{"formula": "vacuum-separated HfO2 (100) slab containing 6 cation planes and constructed from the antipolar orthorhombic structure (space group Pbca)", "case": "H2O adsorbed on both surfaces at 4 per 26 Å² each, indexed to lattice parameters 10.0, 5.2 and 5.0 Å", "xc": "r2SCAN on r2SCAN+rVV10 geometries", "remark": "not checked against measurements; some molecules are loosely bound and turn easily; sensitive to the arrangement of H", "magnitude of the difference between its faces' vacuum levels [eV]": 0.01}
{"formula": "t-Hf0.5Zr0.5O2 (101) slab in vacuum (P42/nmc, 5 cation layers)", "case": "indices in the a, b, c = 3.6, 3.6, 5.2 Å setting, Hf/Zr alternating plane by plane, after adsorption of 3 NH3 per side per 45 Å² cell", "xc": "r2SCAN+rVV10", "remark": "not checked against measurements; it may have no barrier to the lower form; some molecules are loosely bound and turn easily; sensitive to the arrangement of H; only metastable", "magnitude of the difference between its faces' vacuum levels [eV]": 0.36, "change in ionisation energy from the bare film (from the bulk band edge, mean of both faces) [eV]": -1.82}